Computed values

compound	space group	case	theory	remark	result
extra Co atom in borosilicate glass with four B to 15 Si	-	defect charge +1, E_F at mid-gap, mean over cells (lowest-energy site in each)	r2SCAN	not checked against measurements; the glass is a bond-switching model	dissolution energy relative to bulk Co 2.66 eV; solution energy referenced to the isolated Co atom -1.97 eV
HF2⁻ attack on a Ge(OH)2F-OGe(OH)3 cluster representing GeO2 with Ge–O bond rupture in aqueous medium	-	3 additional explicit water molecules, 1 M etchant, associative mechanism	ωB97M-V/SMD//B3LYP-D4	this method missed its lab check; in ωB97M-V/SMD it lies below a neighboring minimum, so is no barrier from that side	G_rel of the 3rd TS (H transfer, T = 25 °C, zero at separated reactants) -20.6 kJ mol⁻¹
(0001) twin grain boundary in WC-structured MoP	-	-	r2SCAN	not checked against measurements	GBE 0.168 J/m²; V_exc per unit area 0.00 Å
the first transition state in the aqueous cleavage of the Si-Si bond of Si(SiH3)F2-SiH3 (a cluster model of silicon) by HCl	-	3 further explicit waters, etchant at 1 mol/L, its parts already together, associative path; at this point: Si-Cl forms and H transfer	ωB97M-V/SMD//B3LYP-D4	-	Si(central)–Si(leaving) Wiberg index 0.94; partial charge on the central Si from IAO population analysis 1.09 e; partial charge on the leaving silicon from intrinsic atomic orbital analysis 0.35 e; Wiberg bond order (WBO) of the forming silicon–chlorine bond 0.18
clean TiN(100)	-	(1-ethyl-1,4-cyclohexadiene)(ethylbenzene)ruthenium adsorbed on a full inhibitor layer of bis(dimethylamino)dimethylsilane (bound by SiMe2(NMe2)2 → SiC4H12N* + C2H6N*; 1.1 per nm²), supercell area of 1.78 nm²	r2SCAN+rVV10	its electronic state is in doubt	closest H···Ti contact, H of the molecule to Ti of the surface 3.14 Å; h(Ru) of the precursor above the uppermost heavy atom of the unperturbed layer 2.7 Å; adsorbate net charge from Bader analysis -0.03 e
the gas-phase ion-pair formation e⁻ + OsO3F → OsO2F⁺ + O⁻ + e⁻	-	-	CCSD(T)//ωB97X-D3(BJ)	not checked against measurements; some of this molecule's thresholds have a large triples correction	0 K thermochemical threshold energy 12.49 eV
adsorbate-free Cu(111)	-	Br atom (bonded to 3 Cu of the surface) of reacted BBr3 (split into BBr2 (on Cu) and Br (on Cu)), θ = 1.14 nm⁻²	r2SCAN ΔSCF on r2SCAN+rVV10 geometries	its lab check passed, but had no case like this; other products may be lower	binding energy of the Br 3d5/2 photoemission line (zero at the Fermi level, calibrated using one measured line) 68.68 eV
OH-terminated amorphous SiO2 (4.1 OH nm⁻²)	-	O atom (bonded to C and Hf, and to Si of the surface) of intact adsorbed Hf(OMe)4, θ = 0.69 nm⁻²	r2SCAN ΔSCF on r2SCAN+rVV10 geometries	its lab check passed, but had no case like this; one small patch, and a learned potential made the glass; the surface is metastable, as it has a lower form	O 1s binding energy (referenced to the vacuum level of the adsorbate-free surface, calibrated to one measured line) 538.02 eV; XPS chemical shift of O 1s from the substrate component -0.19 eV; initial-state contribution to the O 1s core-level shift relative to the substrate peak 0.18 eV; O 1s XPS shift due to final-state effects, measured from the substrate's own peak -0.37 eV
OH-terminated amorphous InGaZnO4 (6.9 OH nm⁻²)	-	surface O atom (bonded to H and Ga, and to In of the adsorbate; donating an H bond to O; 0.2 Å below the adsorbate-free surface's top heavy atom) beside intact adsorbed InEt3, θ = 0.86 nm⁻²	r2SCAN on r2SCAN+rVV10 geometries	one small patch, and a learned potential made the glass; the surface is metastable, as it has a lower form	ground-state partial charge on O from Bader analysis -1.30 e; QTAIM charge of O in the presence of the core hole, including the hole's charge -0.84 e
transition state of the gas-phase protolysis CoCp2 + HCOOH → Co(HCOO)Cp + CpH	-	quartet path	ωB97X-D3(BJ)	-	breaking Co–C bond length 2.34 Å; MBO(Co–C) for the breaking bond 0.75; breaking H–O bond length 1.30 Å; MBO(H–O) for the breaking bond 0.39; Co-O distance (forming bond) 2.00 Å; Mayer bond order of the incipient Co···O bond 0.42
gaseous BMe2Et	-	name: ethyldimethylborane	r2SCAN-D4//ωB97X-D3(BJ)	-	IP_ad 8.98 eV
the gas-phase dissociative ionization e⁻ + LaO → La + O⁺ + 2 e⁻	-	-	CCSD(T)//ωB97X-D3(BJ)	not checked against measurements; includes a large, rough spin-orbit shift; spin-contaminated; an atom's spin-orbit lowering may be too small	0 K thermochemical threshold energy 21.42 eV
Al3Ta	I4/mmm	(102) surface, axes: 3.8 × 3.8 × 8.6 Å	rev-vdW-DF2	not checked against measurements	surface energy σ 2.34 J/m²
wurtzite AlN with Mg on 16.7% of the cation sites and Si on 16.7% of the cation sites	-	(0001) film at -1% biaxial strain, one quasi-random Al32Mg8Si8N48 cell	PBEsol	the same calculation in r2SCAN+rVV10 missed its lab check	ε∞ (E ⊥ c) 4.58; ε_zz^∞ (z ∥ c) 4.83
Mo substituting for Ti at the (011) twin boundary in C54 TiSi2	-	solute loading 0.88 atoms nm⁻², a the shortest axis, c the longest	RPBE	not checked against measurements; the solute's site lies off the boundary plane	lowest segregation energy relative to the same kind of site in bulk TiSi2 (negative if bound) 0.06 eV
gaseous Co(CO)2(NO)(PH3)	-	-	PBE0-D3(BJ)	-	molecular dipole moment 3.25 D; HOMO eigenvalue -6.53 eV; theoretical ε_LUMO − ε_HOMO 4.99 eV; zero-point vibrational energy 136.4 kJ mol⁻¹; standard absolute molar entropy, 298 K 426 J/(mol K); harmonic wavenumber of the most intense infrared absorption 1905 cm-1